First-principles data

compound, system, theory, remark, result
vapor-phase conversion of MoH2Cl3 and BH3 into MoH3Cl2 and BH2Cl by exchange of ligands, -, CCSD(T)//ωB97X-D3(BJ), not checked against measurements, reaction enthalpy at 298 K 3.1 kJ/mol
gas-phase Cl/N(CH3)2 exchange between IrCl(CO)3 and Al(N(CH3)2)3 yielding Ir(N(CH3)2)(CO)3 and Al(N(CH3)2)2Cl, -, PBE0-D3(BJ)//ωB97X-D3(BJ), not checked against measurements, reaction enthalpy at 298 K 5.0 kJ/mol
gas-phase protolysis Ni(CH2CHCH2)Cp + (CH3)2NNH2 → Ni(CH3N(CH3)NH)Cp + CH3CHCH2, -, ωB97M-V//ωB97X-D3(BJ), this method missed its lab check on transition metals' reaction enthalpies, reaction enthalpy at 298 K 11.0 kJ/mol; Gibbs energy of reaction at 100 °C and 1 bar 7.5 kJ/mol; Gibbs energy of reaction at 200 °C and 1 bar 6.9 kJ/mol; Gibbs energy of reaction at 300 °C and 1 bar 6.4 kJ/mol; Gibbs energy of reaction at 400 °C and 1 bar 6.0 kJ/mol
gas-phase formation of Ni(SiHCl2)Cl and HCl from NiCl2 and SiH2Cl2 by silylation, -, r2SCAN-D4//ωB97X-D3(BJ), not checked against measurements; an atom bridges the metal and another atom in the product, reaction enthalpy at 298 K 75.8 kJ/mol
gas-phase addition WOF4 + SiH3N(CH3)2 → W(N(CH3)2)(SiH3O)F4, -, ωB97M-V//ωB97X-D3(BJ) (ωB97X-V for some structures), not checked against measurements, reaction enthalpy at 298 K -75.8 kJ/mol; Gibbs energy of reaction at 100 °C and 1 bar -20.2 kJ/mol; Gibbs energy of reaction at 200 °C and 1 bar -3.8 kJ/mol; Gibbs energy of reaction at 300 °C and 1 bar 12.7 kJ/mol; Gibbs energy of reaction at 400 °C and 1 bar 29.2 kJ/mol
the gas-phase abstraction Ir(Me-amd)(CO)2 + H → Ir(CH3NC(CH3)NCH2)(CO)2 + H2, "Me-amd: N,N'-dimethylacetamidinate", PW6B95-D3(BJ)//ωB97X-D3(BJ), the same calculation in ωB97M-V missed its lab check on transition metals' reaction enthalpies, reaction enthalpy at 298 K -71.0 kJ/mol
gas-phase reaction of IrF6 with CH3C(O)OH to form Ir(CH3C(O)O)F5 by proton transfer and HF elimination, -, PW6B95-D3(BJ)//ωB97X-D3(BJ), the same calculation in ωB97M-V missed its lab check on transition metals' reaction enthalpies; strong spin-orbit coupling is left out, reaction enthalpy at 298 K 15.0 kJ/mol
gas-phase oxidative addition TaHCp2 + HCl → TaH2Cp2Cl, -, r2SCAN-D4//ωB97X-D3(BJ), the same calculation in ωB97M-V missed its lab check on transition metals' reaction enthalpies; strong spin-orbit coupling is left out; the path may end in a higher isomer of the product, reaction enthalpy at 298 K -192.2 kJ/mol
gas-phase silylation Rh(EtCp)(cod) + SiH4 → Rh(SiH3)(cod) + EtCpH, "EtCpH: 1-ethylcyclopentadiene, cod: 1,5-cyclooctadiene", ωB97M-V//ωB97X-D3(BJ), not checked against measurements, reaction enthalpy at 298 K 178.4 kJ/mol; Gibbs energy of reaction at 100 °C and 1 bar 152.9 kJ/mol; Gibbs energy of reaction at 200 °C and 1 bar 145.8 kJ/mol; Gibbs energy of reaction at 300 °C and 1 bar 138.7 kJ/mol; Gibbs energy of reaction at 400 °C and 1 bar 131.5 kJ/mol
gas-phase oxidative addition of H2O to MoBr4 to form MoH(OH)Br4, -, r2SCAN-D4//ωB97X-D3(BJ), "the same calculation in ωB97M-V missed its lab check on transition metals' reaction enthalpies; a species has a lower, rearranged form; the path may end in a higher isomer of the product", reaction enthalpy at 298 K 71.3 kJ/mol
bimolecular gas-phase insertion step GeH2 + ScBr3 → Sc(GeH2Br)Br2, -, PW6B95-D3(BJ)//ωB97X-D3(BJ), the same calculation in ωB97M-V missed its lab check on transition metals' reaction enthalpies; the bond is only partly broken in the product, reaction enthalpy at 298 K -148.8 kJ/mol
gas-phase ligand exchange Ir(EtCp)(CO)2 + AlCl3 → IrCl(CO)2 + Al(EtCp)Cl2, -, PBE0-D3(BJ)//ωB97X-D3(BJ), not checked against measurements, reaction enthalpy at 298 K 139.5 kJ/mol
gas-phase protolysis Mo((CH3)3CN)2(N(CH3)2)2 + HI → Mo((CH3)3CN)2(N(CH3)2)I + HN(CH3)2, -, PW6B95-D3(BJ)//ωB97X-D3(BJ), the same calculation in ωB97M-V missed its lab check on transition metals' reaction enthalpies, reaction enthalpy at 298 K -91.2 kJ/mol
gas-phase ligand exchange Ni(EtCp)2 + Al(CH3)3 → Ni(EtCp)(CH3) + Al(EtCp)(CH3)2, -, PBE0-D3(BJ)//ωB97X-D3(BJ), not checked against measurements, reaction enthalpy at 298 K 102.2 kJ/mol
gas-phase oxidative addition TaHCp2 + Si2H6 → TaH(SiH3)2Cp2, -, PBE0-D3(BJ)//ωB97X-D3(BJ), the same calculation in ωB97M-V missed its lab check on transition metals' reaction enthalpies; strong spin-orbit coupling is left out, reaction enthalpy at 298 K -185.0 kJ/mol
vapor-phase conversion of SiHCl(CH3)2 and AlH3 into SiH2ClCH3 and AlH2(CH3) by exchange of ligands, -, PBE0-D3(BJ)//ωB97X-D3(BJ), not checked against measurements, reaction enthalpy at 298 K 8.0 kJ/mol